First-principles data

r²SCAN run on YLu3Cu4C4 (Pmm2) finished: calculated band-gap energy = 0.00 eV
LDA run on PbPdCl6 (R-3m) (remark: doubtful: it relaxed to a cell whose proportions differ from the given one's by over 8%; without LO-TO splitting) finished: ω_max(Γ) = 343 cm-1
r²SCAN run on Ga3Rh4Sc (R-3m) finished: elastic tensor component C33 = 328.3 GPa, elastic tensor component C44 = 74.92 GPa, Poisson's ratio (Voigt–Reuss–Hill average) = 0.319, aggregate compressional wave velocity V_P = 5.555 km s⁻¹, transverse sound velocity v_t of the polycrystalline aggregate = 2.863 km s⁻¹, Θ_D (elastic) = 394.6 K
HSE06+D3 run on C28H12F4N4O2S2 (P-1), at 1 GPa finished: calculated band-gap energy = 0.76 eV
LAK run on FeLiI4 (P2/m), non-spin-polarized finished: calculated band-gap energy = 0.00 eV
PET-OMat-S (machine-learned potential) run on Sn8NiCu (C222) finished: shear modulus (VRH average) = 17.35 GPa, VRH-averaged elastic modulus E = 45.87 GPa, Poisson's ratio (Voigt–Reuss–Hill average) = 0.322, aggregate compressional wave velocity V_P = 2.995 km s⁻¹, transverse sound velocity v_t of the polycrystalline aggregate = 1.534 km s⁻¹, Θ_D (elastic) = 177.0 K
PBEsol run on CuLa2Si2 (C2/m) finished: density ρ = 6.030 g cm⁻³, average nearest-neighbor distance = 2.678 angstrom, cell length a = 11.03 angstrom, b = 4.201 angstrom, unit-cell edge length c = 10.76 angstrom, lattice parameter β (conventional cell) = 118.6 degrees
r²SCAN run on AlB2-type TiB2, uniaxial strain ε = +1.2% along [11-20] finished: average transverse strain = -0.156 %
SOGGA run on LiNaBi2Te4 (Cmmm) finished: calculated band-gap energy = 0.00 eV
PBEsol run on CdNiC6N6 (Fm-3m) finished: Poisson's ratio (Voigt–Reuss–Hill average) = 0.393
WC run on TlY3Mg2 (P-3m1) finished: elastic tensor component C33 = 117.7 GPa, elastic tensor component C44 = 24.37 GPa, Poisson's ratio (Voigt–Reuss–Hill average) = 0.276, aggregate compressional wave velocity V_P = 4.043 km s⁻¹, transverse sound velocity v_t of the polycrystalline aggregate = 2.249 km s⁻¹, Θ_D (elastic) = 250.7 K
r²SCAN run on In3AgNiRh (Amm2), biaxially strained by +2% in the (001) plane finished: mean atomic volume = 17.4 Å³ per atom
r²SCAN run on Ga5As2Sb3 (R-3m) finished: DOS within ~0.2 eV of E_F = 0.483 states/eV per atom
RPA@r2SCAN run on D022 Al3Ta (I4/mmm) finished: enthalpy of formation = -0.36 eV per atom [measured: formation enthalpy = -95.3 kJ/mol (298 K, Knudsen effusion mass spectrometry)]
PET-OMat-S (machine-learned potential) run on AlW6Ta (R-3m) finished: mean atomic volume = 16.2 Å³ per atom
PBEsol run on W5Mo4 (C2/m), -3% (001) biaxial strain, out-of-plane dimension fixed finished: DOS within ~0.2 eV of E_F = 0.513 states/eV per atom, ΔE vs. the undeformed cell = 68.91 meV per atom, half-trace of the in-plane stress tensor (compression negative) = -25.14 GPa
HSE06 run on Bi3Sn2Au6Sb (Amm2), uniaxial strain ε = -1.6% along [001] finished: DOS within ~0.4 eV of E_F = 0.372 states/eV per atom, ΔE vs. the undeformed cell = 2.062 meV per atom, uniaxial normal stress (compression negative) = -1.651 GPa
PBEsol+DMFT run on Ga2Ni3IrCo2 (P-4m2), biaxially strained by -0.75% in the (001) plane finished: calculated band-gap energy = 0.00 eV
optB86b-vdW run on MgLa3O (Pmmm) finished: enthalpy of formation = -1.21 eV per atom
r2SCAN+rVV10 run on SnNbTeS2Se (Cm) finished: DOS within ~0.4 eV of E_F = 0.363 states/eV per atom
MACE-MPA-0 (machine-learned potential) run on Co4Cu3Al (Cm) finished: mean atomic volume = 11.6 Å³ per atom
PBEsol run on Al2ZnTa (P4/mmm) finished: DOS within ~0.2 eV of E_F = 0.451 states/eV per atom, Fermi-surface average of v_F = 5.886 10⁵ m/s, shear modulus (VRH average) = 79.29 GPa, VRH-averaged elastic modulus E = 199.5 GPa, energy per atom referenced to the I4/mmm structure = 23.12 meV per atom, Poisson's ratio (Voigt–Reuss–Hill average) = 0.258
r2SCAN+rVV10 run on CuSnCd2S4 (Imm2) finished: density ρ = 5.036 g cm⁻³, average nearest-neighbor distance = 2.434 angstrom, cell length a = 6.790 angstrom, b = 6.836 angstrom, unit-cell edge length c = 7.607 angstrom, mean bond length between the S site and its 4 nearest neighbours = 2.570 angstrom
HSE06+D3(BJ) run on C6H14P4O4Te2 (P-1) finished: CBM effective mass = 0.80 m₀